| Crystal | Symmetry | Theory | Result |
|---|---|---|---|
| orthorhombic Y₇Rh₂S₂ (yttrium rhodium sulfide) | Imm2 | r²SCAN | plasma frequency 1.47 eV; rms Fermi velocity 1.90 ×10⁵ m/s; resistivity times mean free path 48.1 ×10⁻¹⁶ Ω m²; lowest plasma frequency 0.85 eV; highest plasma frequency 2.07 eV; resistivity times mean free path along best axis 26.7 ×10⁻¹⁶ Ω m² |
| orthorhombic TlNbB₂O₆ | Pna2₁ | r2SCAN shifted to the HSE06 gap | refractive index at 589 nm (along a) 2.00; refractive index at 589 nm (along b) 1.98; refractive index at 589 nm (along c) 1.97 |